Calculated properties

transition-state theory on HSE06-D3(BJ)//r2SCAN+rVV10 gives the reaction O-H* + MoO2Cl2 → O-MoO2Cl* + HCl at a full inhibitor layer of benzenethiol (bound by PhSH + OH* → C6H5S* + H2O; 2.7 per nm²), less one molecule per cell, on amorphous Al$_{2}$O$_{3}$ with 7.2×10¹⁴ OH/cm² (in-plane cell area 1.11 nm², pressure of the gas 10 Pa) (remark: not checked against measurements; one patch of a glass that a learned potential made; the slab has a lower form; with estimated vibrations) a log10 of the rate constant from the adsorbed state in s⁻¹ at 400 °C of 3.5.
transition-state theory on optB88-vdW//r2SCAN+rVV10 predicts that the reaction [C2H3O2]* + Mo(NMe2)4 → NMe2* + [C2H3O2]Mo(NMe2)3 (Mo(NMe2)4 = tetrakis(dimethylamido)molybdenum) at a full inhibitor layer of acetic acid (bound by AcOH + OH* → C2H3O2* + H2O; 3.4 per nm²), less one molecule per cell, on amorphous SiO$_{2}$ with 4.1×10¹⁴ OH/cm² (in-plane cell area 1.45 nm², pressure of the gas 10 Pa) (remark: not checked against measurements; from a constrained structure, not a true saddle; one patch of a glass that a learned potential made; the slab has a lower form; with estimated vibrations) has a log10 of the rate constant from the adsorbed state in s⁻¹ at 250 °C of 5.5.
transition-state theory on optB88-vdW//r2SCAN+rVV10 gives the reaction [C2H3O2]* + MoO2Cl2 → Cl* + [C2H3O2]MoO2Cl at a full inhibitor layer of acetic acid (bound by AcOH + NH2* → C2H3O2* + NH3; 4.3 per nm²) on amorphous Si3N4 with 4.3 NH2 and 4.3 NH per nm² (1.16 nm² cell, gas at 10 Pa) (remark: not checked against measurements; from a constrained structure, not a true saddle; its edge-sharing tetrahedra may be unusually reactive; one patch of a glass that a learned potential made; the slab has a lower form; with estimated vibrations) a log10 of the rate constant from the adsorbed state in s⁻¹ at 400 °C of -1.7.
transition-state theory on rev-vdW-DF2//r2SCAN+rVV10 predicts that the reaction [C2F3O2]* + HfCl4 → Cl* + [C2F3O2]HfCl3* at a full inhibitor layer of CF3COOH (bound by CF3COOH → C2O2F3* + ½ H2; 6.3 per nm²), less one molecule per cell, on bare Ru(0001) surface (in-plane cell area 1.57 nm², pressure of the gas 10 Pa) (remark: not checked against measurements; from a constrained structure, not a true saddle; the top may be a constrained point on the way into the layer; with estimated vibrations) has a log10 of the rate constant from the adsorbed state in s⁻¹ at 250 °C of 0.5.